With MS-B86bl, we obtain for Ti2HfTe6 in P-31m, #162 (-3% biaxial strain in the (0001) plane) a DOS near E_F (about ±0.2 eV) of 0.434 states/eV per atom.

With DFT (r2SCAN), we obtain for PtScMg in Cmcm, #63 (-3% biaxial strain in the (001) plane) a DOS near E_F (about ±0.2 eV) of 0.581 states/eV per atom, an energy relative to the unstrained structure of 19.82 meV atom⁻¹ and a mean in-plane normal stress in the tension-positive convention of -5.555 GPa.

Calculations on Zn2AuBa in R-3m, #166 (on the lattice of BaPdZn2) with hybrid DFT (HSE06) yield a DOS near E_F (about ±0.2 eV) of 0.513 states/eV per atom and a ⟨v_F⟩ of 6.169 10⁵ m/s.

With BLYP+SOC, we obtain for NbZrS3Te in P3m1 a DOS near E_F (about ±0.2 eV) of 0.584 states/eV per atom.

With MS-B86bl, we obtain for Al3Cu4Hf in P4/mmm, #123 (on the lattice of HfIr4Al3) a DOS near E_F (about ±0.2 eV) of 0.301 states/eV per atom.

Calculations on Al4TaTi3 in C2/m, #12 with hybrid DFT (HSE06) yield a DOS near E_F (about ±0.2 eV) of 0.503 states/eV per atom.

Calculations on D022 Ni3V (-1.5% biaxial strain in the (001) plane) with r²SCAN+rVV10 yield a DOS near E_F (about ±0.2 eV) of 0.634 states/eV per atom, a ⟨v_F⟩ of 2.964 10⁵ m/s, an energy relative to the unstrained structure of 5.474 meV atom⁻¹ and a mean in-plane normal stress in the tension-positive convention of -5.282 GPa.

With DFT-PBEsol, we obtain for Cd2Rb2H4ClF in I4/mmm, #139 a DOS near E_F (about ±0.2 eV) of 0.073 states/eV per atom.

Calculations on Au4TeSe5 in I4/m, #87 with optB88-vdW yield a DOS near E_F (about ±0.2 eV) of 0.425 states/eV per atom.

Calculations on InTlS in Cmcm, #63 (-2.4% biaxial strain in the (001) plane) with optB88-vdW yield a DOS near E_F (about ±0.2 eV) of 0.188 states/eV per atom.

With DFT (LDA), we obtain for Ga2Al2AsSb3 in P3m1 (+1% biaxial strain in the (11-20) plane) a DOS near E_F (about ±0.2 eV) of 0.030 states/eV per atom, an energy relative to the unstrained structure of 2.029 meV atom⁻¹ and a mean in-plane normal stress in the tension-positive convention of 1.210 GPa.

Calculations on Sn2Hf in Cmcm, #63 (-2.25% biaxial strain in the (001) plane, other dimensions held) with DFT (LDA) yield a DOS near E_F (about ±0.2 eV) of 0.361 states/eV per atom.